DFT results

The gallium interstitial (Ga_i) in diamond cubic elemental silicon (most stable configuration on the diffusion path) was studied in DFT-r2SCAN (remark: this method missed its lab check), where its principal value of the isotropic elastic dipole tensor, P, for q = +1 and EF = E_VBM (positive = expansive) equals 8.5 eV. Within DFT-r2SCAN, the helium interstitial (He_i) in rock salt titanium(III) nitride [Fm-3m] (most stable configuration on the diffusion path) (remark: not checked against measurements) is found to have a diagonal component of the isotropic elastic dipole tensor, P11 = P22 = P33 (positive for lattice expansion) of 10.8 eV. Within DFT-r2SCAN, Pt on Ag's site in Ag [Fm-3m] (remark: the same calculation in PBEsol missed its lab check) is found to have a diagonal component of the isotropic elastic dipole tensor, P11 = P22 = P33 (positive for lattice expansion) of -2.0 eV. Zinc substituting for nickel (Zn_Ni) in cubic nickel disilicide [Fm-3m] was studied in DFT-PBEsol (remark: not checked against measurements), where its diagonal component of the isotropic elastic dipole tensor, P11 = P22 = P33 (positive for lattice expansion) equals 10.7 eV. Within DFT-r2SCAN, manganese substituting for magnesium (Mn_Mg) in cubic magnesium monoxide [Fm-3m] (lowest formation energy configuration for each q) (remark: the supercell may bias an open shell's anisotropy; not checked against measurements) is found to have a triply degenerate eigenvalue of the elastic dipole tensor (q = 0, > 0 for dilatation of the crystal) of 3.7 eV. Substitutional zinc (Zn_C) in diamond (carbon) (lowest formation energy configuration for each q) was studied in DFT-r2SCAN, where its principal value of the isotropic elastic dipole tensor, P, for q = -2 and EF = E_VBM (positive = expansive) equals 30.0 eV. Within RPBE, O on C's site in rock-salt TaC [Fm-3m] (remark: not checked against measurements) is found to have a diagonal component of the isotropic elastic dipole tensor, P11 = P22 = P33 (positive for lattice expansion) of 3.8 eV. Within DFT-HSE06, zinc substituting for gallium (Zn_Ga) in zinc blende gallium monophosphide [F-43m] (lowest formation energy configuration for each q) (remark: not checked against measurements) is found to have a principal value of the isotropic elastic dipole tensor, P, for q = -1 and EF = E_VBM (positive = expansive) of -0.3 eV. Substitutional scandium (Sc_Rh) in fcc elemental rhodium was studied in DFT-r2SCAN (remark: the same calculation in PBEsol missed its lab check), where its diagonal component of the isotropic elastic dipole tensor, P11 = P22 = P33 (positive for lattice expansion) equals 7.4 eV. Manganese substituting for ruthenium (Mn_Ru) in CsCl-type ruthenium monoaluminide was studied in DFT-PBEsol (remark: not checked against measurements), where its diagonal component of the isotropic elastic dipole tensor, P11 = P22 = P33 (positive for lattice expansion) equals 0.4 eV. Within DFT-r2SCAN, the calcium interstitial (Ca_i) in zinc blende Si0.5Ge0.5 [F-43m] (ordered alloy, lowest-energy configuration along the migration path) (remark: not checked against measurements) is found to have a principal value of the isotropic elastic dipole tensor, P, for q = +2 and EF = E_VBM (positive = expansive) of 14.6 eV. Within DFT-PBEsol, the hydrogen interstitial (H_i) in face-centered cubic gold (most stable configuration on the diffusion path) (remark: this method missed its lab check) is found to have a diagonal component of the isotropic elastic dipole tensor, P11 = P22 = P33 (positive for lattice expansion) of 4.7 eV. Within DFT-HSE06, the titanium interstitial (Ti_i) in diamond-cubic germanium (lowest formation energy configuration for each q) is found to have a principal value of the isotropic elastic dipole tensor, P, for q = +1 and EF = E_VBM (positive = expansive) of 5.9 eV. Within DFT-r2SCAN, Fe on Cu's site in Cu [Fm-3m] (remark: the same calculation in PBEsol missed its lab check) is found to have a diagonal component of the isotropic elastic dipole tensor, P11 = P22 = P33 (positive for lattice expansion) of 1.3 eV. Substitutional vanadium in face-centered cubic iridium was studied in DFT-r2SCAN (remark: the same calculation in PBEsol missed its lab check), where its diagonal component of the isotropic elastic dipole tensor, P11 = P22 = P33 (positive for lattice expansion) equals -3.3 eV.